Simulation summary

formula; system; theory; remark; mean Br-Ga ICOHP for added bromine bonded to 1 Ga [eV]; mean ICOBI per Br–Ga bond, added Br with 1 Ga neighbors
GaN (10-10) slab with every top Ga bonded to one NH2 and every top N to one H, after swapping 6.1 NH2/nm² for Br; 0.99 nm^2 surface supercell; r2SCAN+rVV10; from a provisional projection; -6.46; 0.91